At the HISS level, NbSn<sub>3</sub>S<sub>8</sub> in P-3m1 (1 GPa) shows a computed band gap of 0.00 eV.
According to r2SCAN+rVV10, TiTaNb<sub>2</sub>Ge<sub>2</sub> in P4mm has a computed band gap of 0.00 eV.
According to DD-r2SCANH, Sn<sub>3</sub>NO<sub>4</sub>F<sub>3</sub> in R3 has a computed band gap of 3.89 eV.
According to HSEsol, MgS (magnesium sulphide) in F-43m has a computed band gap of 4.40 eV.
According to DD-r2SCANH, SnSi3O8 in Pmmm has a computed band gap of 6.89 eV.
According to HISS+SOC, BaZn2Ge2 in I4/mmm has a computed band gap of 0.00 eV.
According to evGW0@PBEsol, RbScO<sub>2</sub> in P6<sub>3</sub>/mmc (1.5 GPa) has a computed band gap of 5.83 eV.
According to r2SCANh, InGaAlN<sub>3</sub> in P3m1 (5 GPa) has a computed band gap of 1.96 eV.
At the TASK level, Hg7S2Se3Te2 in R3m (on the lattice of Cd7S2Se3Te2) shows a computed band gap of 0.00 eV.
According to HSE06, SnPtSe<sub>4</sub> in Imma has a computed band gap of 1.05 eV.
According to HSE06, BaSr<sub>3</sub>Ca<sub>4</sub>Sn<sub>4</sub> in Pm has a computed band gap of 0.66 eV.
At the HSE06 level, PbHgSTe in Cm shows a computed band gap of 0.65 eV.